Computed values

* Sc2S (P63mc): r²SCAN log moment slope with log volume -2.69, hydrostatic bulk modulus 76.6 GPa
* NiAs-type scandium monotelluride (P63/mmc): r²SCAN+rVV10 wavelength (dip in reflectance) 560 nm, reflectance (dip in reflectance) 22 %
* Ni3Ir (Pnma): r²SCAN bulk modulus 244 GPa
* K4CaNp3O12 (Im-3m): r²SCAN shifted to the HSE06 gap refractive index at long wavelengths 1.99, electronic permittivity 3.95, refractive index at 589 nm 2.04, Abbe number 24, onset of direct absorption at 1 per μm 4.39 eV, calculated onset above band gap 0.73 eV
* AgGe2Te4 (P-42m): r²SCAN+rVV10 volume 31.5 Å³/atom
* NiPtCuSn (Pmmm): r²SCAN nearest neighbours (Ni–Sn) 2.68 Å, nearest neighbours (Pt–Cu) 2.68 Å
* Sr3Ag2Sn (Cmmm): r²SCAN states at the Fermi level per eV per atom of its element (Sr 4d) 0.35, states at the Fermi level per eV per atom of its element (Ag 4d) 0.014, states at the Fermi level per eV per atom of its element (Sn 5s) 0.023, states at the Fermi level per eV per atom of its element (Sn 5p) 0.37
* Mo3S7Cl4 (P21/c): r²SCAN+rVV10 energy above hull 0.0 meV/atom, cohesive energy 4.07 eV/atom, density 3.29 g/cm³
* Cs3WH7 (Fmm2): r²SCAN shifted to the HSE06 gap refractive index at 589 nm (along a) 1.88, refractive index at 589 nm (along b) 1.89, refractive index at 589 nm (along c) 1.87
* Y12Co6Cu (Im-3): r²SCAN+SOC spin magnetisation 0.07 T
* Pd6GaAl2 (P42/mnm): r²SCAN reflectance (450 nm) 51 %, reflectance (550 nm) 55 %, reflectance (633 nm) 60 %, reflectance (650 nm) 62 %
* TaNb5W6 (Immm): r²SCAN plasma frequency 7.66 eV, rms Fermi velocity 7.82 ×10⁵ m/s, resistivity times mean free path 7.21 ×10⁻¹⁶ Ω m², lowest plasma frequency 7.28 eV, highest plasma frequency 8.07 eV, resistivity times mean free path along best axis 6.56 ×10⁻¹⁶ Ω m²